Calculated properties

crystal & symmetry & case & functional & remark & reorganization energy in charge state 0, from the optimized geometry of charge state -1 [eV] & Huang–Rhys factor S for relaxation in charge state 0 from the geometry of charge state -1 & effective vibrational energy ħΩ of the charge 0 state along the 0/-1 configuration coordinate [meV] & reorganization energy in charge state -1, from the optimized geometry of charge state 0 [eV] & Huang–Rhys factor S for relaxation in charge state -1 from the geometry of charge state 0 & effective vibrational energy ħΩ of the charge -1 state along the 0/-1 configuration coordinate [meV] \\
\hline
ordered Hf$_{0.5}$Zr$_{0.5}$O$_{2}$ & Pc & Ta substitutional on Hf paired with the H interstitial, spin state with total moment 0 μB for defect charge 0 and 1 μB for defect charge -1, metastable form of the defect at charge -1 & HISS & such values missed their lab check & 0.98 & 17 & 52 & 0.96 & 17 & 50 \\